Compound & Symmetry & System & Functional & Remark & Highest zone-center phonon [cm⁻¹] \\
\hline
tetragonal BaPt$_{2}$Au$_{4}$ & I4/mmm & - & hybrid DFT (HSE06) & without LO-TO splitting & 154 \\
cubic ordered Mg$_{0.5}$Zn$_{0.5}$Sr & Fm$\bar{3}$m & - & MACE-MPA-0 (machine-learned potential) & without LO-TO splitting & 160 \\
cubic MgScPdSn & F$\bar{4}$3m & - & HISS & without LO-TO splitting & 236 \\
monoclinic Zn$_{2}$Ga$_{2}$Sn$_{2}$BiSb$_{5}$ & C2 & - & DFT (r2SCAN) & without LO-TO splitting & 208 \\
orthorhombic ordered Ge$_{0.7}$Si$_{0.3}$ & Imm2 & - & DFT-PBEsol & without LO-TO splitting & 398 \\
tetragonal CoPdPt$_{2}$N & P4/mmm & fixed CoPdNi$_{2}$N cell & DFT-PBEsol & without LO-TO splitting & 724 \\
Zr2Ti3VC6 & P4/mmm & - & PET-MAD-S 1.6 (machine-learned potential) & without LO-TO splitting & 721 \\
tetragonal SrMgZn$_{5}$ & I$\bar{4}$m2 & - & PET-MAD-S 1.6 (machine-learned potential) & without LO-TO splitting & 313 \\
monoclinic PS & C2/c & 3 GPa & r²SCAN+D3(BJ) & without LO-TO splitting & 479 \\
ZnTiF6 & Fm-3m & - & DFT-PBEsol & without LO-TO splitting & 668 \\
rhombohedral KLi$_{2}$Sb & R$\bar{3}$m & - & DFT-PBEsol & without LO-TO splitting & 383 \\
tetragonal CdY$_{2}$ScN & P4/mmm & - & DFT-PBEsol & without LO-TO splitting & 410 \\